First-principles data

* hafnium tungsten zirconium silicide HfWZr₂Si₄ (space group Pmm2, #25): PBEsol min. optical phonon freq. at Γ (imag. as negative) 33.97 cm-1
* hafnium cobalt nickel silicide Hf₄CoNi₃Si₄ (space group Pmm2, #25): r²SCAN cell volume per atom 16.2 Å^3/atom